Calculated properties

Crystal	Space group	Case	expt.	Functional	Remark	Ionization energy [eV]
InGaNAs (11-20)	R3m	5.4 Å thick film	-	GGA-PBEsol	-	4.70
ordered PtSe0.25S1.75	P3m1	two-dimensional crystal, 1-layer slab	-	HSE06 hybrid DFT	doubtful	6.86
alpha-quartz germanium dioxide (0001)	P3_221	5.7 Å thick film	-	SCAN	-	8.46
GeCrTe3	R-3	two-dimensional crystal, 2L	-	LDA+U	-	5.21
hexagonal cadmium telluride (11-20)	-	9.3 Å thick film	CdTe (F-43m): ionisation energy 5.7 eV	PBE+D3(BJ)	-	5.42
rock-salt strontium sulfide (110)	Fm-3m	12.7 Å thick film	-	revPBE+D3(BJ)	-	3.96
InGaSeTe	Cm	two-dimensional crystal, 1-layer slab	-	HSE06@PBE	-	5.87
CdMgSSe (11-20)	R3m	8.3 Å thick film	-	GGA-PBEsol	-	6.10
alpha-germanium (001)	-	9.9 Å slab, dangling bonds saturated with H	-	optB88-vdW	-	4.88
silica (010)	Cc	13.2 Å thick film	SiO2 (amorphous): ionisation energy 9.4 eV	BLYP+D3(BJ)	-	6.27
CsAuBr3 perovskite (100)	I4/mmm	4.0 Å thick film	-	revTPSS	-	5.63
GeAsSe	Pnna	two-dimensional crystal, 1-layer slab	-	r²SCAN+D3(BJ)	-	5.92
CaCdBr4	P2/m	two-dimensional crystal, 2L	-	DFT-LDA	-	7.65
HfZr2TiSe8	P2/m	two-dimensional crystal, 1-layer slab	-	rev-vdW-DF2	-	5.56
CuTlSe2	I-42d	(110) surface, 6.2 Å film	-	r2SCAN meta-GGA	-	5.08
ordered Zr0.5Ti0.5O2 (100)	C2/m	5.1 Å thick film	-	GGA-PBEsol	-	5.95